DFT results

Formula; Theory; Calculated smallest direct gap [eV]; measured
orthorhombic Ca2Si; HSE06@PBE; 0.676; band gap = 0.9 eV (298 K)